## F<sub>3</sub>La (space group No. 185)
r2SCAN results
remark: has imaginary modes
wavenumber of the most imaginary phonon mode: -23 cm^-1
ω<sub>max</sub>: 453 cm^-1
highest LO phonon frequency at Γ: 453 cm^-1